compound & system & functional & remark & result \\
\hline
GaN & arsenic–beryllium complex ($\mathrm{As_{N}}$–$\mathrm{Be_{i}}$), charge +2, Cs symmetry, local vibrational mode: the 4th highest of 7, in a phonon gap & r²SCAN & its lab check passed, but had no case like this & harmonic wavenumber 468 cm-1 \\
8-cation-layer free-standing (001) slab of α-PbO$_{2}$-structured GeO$_{2}$ (Pbcn) & indexing cell: 4.3 × 5.3 × 4.8 Å, adsorbates: none & r2SCAN+rVV10 & not checked against measurements; the k-mesh can miss a band edge & bulk-referenced electron affinity (average of the two surfaces) 6.30 eV \\